Computed values

According to r2SCAN meta-GGA, neutral V_Ge in Ca2AlGeP (P21/m, monoclinic) (30-site supercell) has an avg. 1NN radial relaxation around the defect (+ outward, − inward) of -0.115 Å and a maximum change in position of a host atom of 0.321 Å. According to r2SCAN meta-GGA, neutral V_P (site 5 of 6) in ordered In0.75Al0.25P0.75As0.25 (R3m, rhombohedral) (48-site supercell) has an avg. 1NN radial relaxation around the defect (+ outward, − inward) of -0.009 Å and a maximum change in position of a host atom of 0.744 Å. According to DFT (PBEsol), neutral V_Au (next to 6 Ba and 1 Pd) in Ba6PdAu2Ag intermetallic (R3, rhombohedral) (30-site supercell) has an avg. 1NN radial relaxation around the defect (+ outward, − inward) of 0.052 Å and a maximum change in position of a host atom of 0.218 Å. At the r2SCAN meta-GGA level, neutral V_Ta in ordered Ta0.5Nb0.5W (Pmmm, orthorhombic) (32-site supercell) shows an avg. 1NN radial relaxation around the defect (+ outward, − inward) of -0.082 Å and a maximum change in position of a host atom of 0.110 Å. At the DFT (PBEsol) level, neutral V_Ir in UIrGa5 intermetallic (P4/mmm, tetragonal) (28-site supercell) (remark: doubtful) shows an avg. 1NN radial relaxation around the defect (+ outward, − inward) of -0.123 Å and a maximum change in position of a host atom of 0.123 Å. At the r2SCAN+rVV10 level, neutral Sn_Br (2-fold site) in tin(II) bromide (SnBr2) (P63/m, hexagonal) (36-site supercell) shows an avg. 1NN radial relaxation around the defect (+ outward, − inward) of 0.058 Å and a maximum change in position of a host atom of 0.523 Å. According to r2SCAN meta-GGA, a neutral In-on-As antisite (site 1 of 4) in In3GaAs4 (P3m1) (32-atom cell) has an avg. 1NN radial relaxation around the defect (+ outward, − inward) of 0.123 Å and a maximum change in position of a host atom of 0.158 Å. According to DFT (PBEsol), a neutral Mn-on-Ni antisite in MnFe4CoNi2 (P2/m) (32-atom cell) (remark: doubtful) has an avg. 1NN radial relaxation around the defect (+ outward, − inward) of -0.004 Å and a maximum change in position of a host atom of 0.023 Å. At the r2SCAN meta-GGA level, a neutral C vacancy in Ti2CGe (R-3m) (28-atom cell) shows an avg. 1NN radial relaxation around the defect (+ outward, − inward) of 0.082 Å and a maximum change in position of a host atom of 0.083 Å. According to r2SCAN meta-GGA, neutral Te_Zn in Zn2GeTe4 (I-42m, tetragonal) (35-site supercell) has an avg. 1NN radial relaxation around the defect (+ outward, − inward) of 0.380 Å and a maximum change in position of a host atom of 0.405 Å. According to HSE06 hybrid DFT, neutral V_Ti in TiSi4C5 (I-4, tetragonal) (40-site supercell) has an avg. 1NN radial relaxation around the defect (+ outward, − inward) of 0.174 Å and a maximum change in position of a host atom of 0.174 Å. According to r2SCAN meta-GGA, neutral V_Cu (next to 6 Al and 3 Y) in YCuAl intermetallic (P-62m, hexagonal) (27-site supercell) has an avg. 1NN radial relaxation around the defect (+ outward, − inward) of -0.008 Å and a maximum change in position of a host atom of 0.058 Å. At the r2SCAN meta-GGA level, neutral V_Pd in Pt5Pd2Zn intermetallic (C2/m, monoclinic) (32-site supercell) shows an avg. 1NN radial relaxation around the defect (+ outward, − inward) of -0.045 Å and a maximum change in position of a host atom of 0.088 Å. At the r2SCAN meta-GGA level, neutral V_Mg in SrMgAl3 intermetallic (I-4m2, tetragonal) (45-site supercell) shows an avg. 1NN radial relaxation around the defect (+ outward, − inward) of -0.427 Å and a maximum change in position of a host atom of 0.431 Å. According to r2SCAN meta-GGA, neutral V_Rh in Hf3Rh2NiGa3 intermetallic (P31m, trigonal) (27-site supercell) has an avg. 1NN radial relaxation around the defect (+ outward, − inward) of -0.040 Å and a maximum change in position of a host atom of 0.081 Å. At the r2SCAN+D3(BJ) level, a neutral Se vacancy (site 2 of 4) in NbW2ReSe8 (Imm2) (24-atom cell) shows an avg. 1NN radial relaxation around the defect (+ outward, − inward) of -0.058 Å and a maximum change in position of a host atom of 0.081 Å.